{"compound": "CaK2I4", "space_group": "#12", "method": "EV93", "average high-frequency dielectric constant": 3.194, "n_∞ (orientational average)": 1.787}
{"compound": "MgPbSSe", "space_group": "R3m", "system": "-1.2% uniaxial strain along [0001]", "method": "DFT (PBEsol)", "remark": "doubtful", "average high-frequency dielectric constant": 10.15, "n_∞ (orientational average)": 3.187}